Calculated properties

SevenNet-l3i5 (machine-learned potential) gives Sc2Cd (P63/mmc) an elastic constant C44 of 12.84 GPa, a Poisson's ratio (Hill average) of 0.369, a longitudinal speed of sound in a polycrystal of 3.982 km/s, a transverse speed of sound in a polycrystal of 1.812 km/s and an elastic Debye temperature of 212.8 K. LDA predicts that Rh3W (Pm-3m, No. 221) has an elastic constant C44 of 215.8 GPa, a Poisson's ratio (Hill average) of 0.271, a longitudinal speed of sound in a polycrystal of 6.240 km/s, a transverse speed of sound in a polycrystal of 3.496 km/s and an elastic Debye temperature of 484.2 K. PET-OMat-S (machine-learned potential) gives SnRu3Ti2 (P-3m1, No. 164) an elastic constant C44 of 111.4 GPa, a Poisson's ratio (Hill average) of 0.275, a longitudinal speed of sound in a polycrystal of 5.987 km/s, a transverse speed of sound in a polycrystal of 3.336 km/s and an elastic Debye temperature of 445.5 K. PET-OMAD-S (machine-learned potential) gives AuCs2H5 (I4mm, No. 107) an elastic constant C44 of 4.89 GPa, a Poisson's ratio (Hill average) of 0.315, a longitudinal speed of sound in a polycrystal of 1.974 km/s, a transverse speed of sound in a polycrystal of 1.026 km/s and an elastic Debye temperature of 121.8 K. SevenNet-0 (machine-learned potential) gives ZnRh2Ir (I-4m2, No. 119) an elastic constant C44 of 76.63 GPa, a Poisson's ratio (Hill average) of 0.404, a longitudinal speed of sound in a polycrystal of 4.648 km/s, a transverse speed of sound in a polycrystal of 1.863 km/s and an elastic Debye temperature of 259.5 K. PET-OMAD-S (machine-learned potential) predicts that V2TiCN2 (I4mm, No. 107) has an elastic constant C44 of 134.6 GPa, a Poisson's ratio (Hill average) of 0.244, a longitudinal speed of sound in a polycrystal of 9.162 km/s, a transverse speed of sound in a polycrystal of 5.329 km/s and an elastic Debye temperature of 849.6 K. PET-OMAD-S (machine-learned potential) predicts that CuIr (R-3m, No. 166) has an elastic constant C44 of 85.55 GPa, a Poisson's ratio (Hill average) of 0.312, a longitudinal speed of sound in a polycrystal of 4.977 km/s, a transverse speed of sound in a polycrystal of 2.600 km/s and an elastic Debye temperature of 369.0 K. PBEsol predicts that ordered Zn0.5Hg0.5Se0.5Te0.5 (P3m1, No. 156) has an elastic constant C44 of 15.31 GPa, a Poisson's ratio (Hill average) of 0.342, a longitudinal speed of sound in a polycrystal of 3.227 km/s, a transverse speed of sound in a polycrystal of 1.579 km/s and an elastic Debye temperature of 173.4 K.